compound, case, method, remark, ν̃_harm [cm-1]
(101) surface of α-cristobalite SiO2 with 4.9 Q³ silanols/nm², "band of the Hf-O stretch of OH bonded to Hf (mixed with the bend of OH bonded to Hf; the 2nd highest in wavenumber of 3 such; one mode per cell) at the reacting site before the step Hf-O-H* + SiH(NMe2)3 → Hf-O-SiH(NMe2)2* + HNMe2 (earlier: HfCl4 binds at O-H and loses Cl as HCl, then H2O replaces the grafted group's Cl with OH, releasing HCl (three times)), simulation cell of 1.6 nm²", rev-vdW-DF2, "such values missed their lab check in r2SCAN+rVV10; less sure, as it couples to atoms that were held", 609